{"compound": "PdCuSn2", "space_group": "R3, rhombohedral", "method": "GGA-PBEsol", "density of states within about 0.4 eV of the Fermi level [states/eV per atom]": 0.390}
{"compound": "Hf2TiSe4Te2", "space_group": "P3m1, trigonal", "system": "Br(Te) defect (next to 3 Hf), 25% Br substitution", "method": "GGA-PBE", "remark": "doubtful", "density of states within about 0.4 eV of the Fermi level [states/eV per atom]": 0.297}
{"compound": "LiInTa2N4", "space_group": "I-4m2, tetragonal", "system": "Ta(In)[0] defect, simulation box of 32 atoms", "method": "GGA-PBEsol", "density of states within about 0.4 eV of the Fermi level [states/eV per atom]": 0.201}
{"compound": "cubic AgIn5S8", "system": "Zn(In) defect (6-fold site), 20% Zn substitution", "method": "r²SCAN", "density of states within about 0.4 eV of the Fermi level [states/eV per atom]": 0.311}
{"compound": "BaRu2P2", "space_group": "I4/mmm", "system": "neutral Ru vacancy, 25-atom cell", "method": "GGA-PBEsol", "density of states within about 0.4 eV of the Fermi level [states/eV per atom]": 0.426}
{"compound": "ScNbC2", "space_group": "R-3m, rhombohedral", "system": "O(i)[0] defect, simulation box of 28 atoms", "method": "r²SCAN", "density of states within about 0.4 eV of the Fermi level [states/eV per atom]": 0.178}
{"compound": "PtHg2GaPb2", "space_group": "R-3m, rhombohedral", "system": "Pt(Ga)[0] defect, simulation box of 24 atoms", "method": "DFT-LDA", "density of states within about 0.4 eV of the Fermi level [states/eV per atom]": 0.412}
{"compound": "AuCu3-type ScPd3", "system": "Sn(Pd) defect, substitution level 1/24", "method": "GGA-PBE", "density of states within about 0.4 eV of the Fermi level [states/eV per atom]": 0.298}
{"compound": "AuGaAl", "space_group": "I-4m2, tetragonal", "system": "Ag(Au) defect, 25% Ag doping, +4.5% biaxial strain in the (001) plane", "method": "GGA-PBEsol", "density of states within about 0.4 eV of the Fermi level [states/eV per atom]": 0.317}
{"compound": "SnGe", "space_group": "Imm2, orthorhombic", "method": "optB88-vdW", "density of states within about 0.4 eV of the Fermi level [states/eV per atom]": 0.132}
{"compound": "InAlAs2", "space_group": "P-3m1, trigonal", "system": "Sn(As) defect, 25% Sn substitution", "method": "GGA-PBEsol", "density of states within about 0.4 eV of the Fermi level [states/eV per atom]": 0.347}
{"compound": "C15 ZrMo2", "space_group": "Fd-3m", "system": "Ti substituting for Zr, 1 in 8", "method": "r²SCAN", "density of states within about 0.4 eV of the Fermi level [states/eV per atom]": 0.585}